Task: estimate the PET-OMAD-S (machine-learned potential) result for Si<sub>7</sub>C<sub>3</sub> [No. 160].
Answer: elastic Debye temperature θ<sub>D</sub> 660.3 K

Task: estimate the PBEsol result for TiCoCuAl [No. 99].
Answer: elastic Debye temperature θ<sub>D</sub> 471.6 K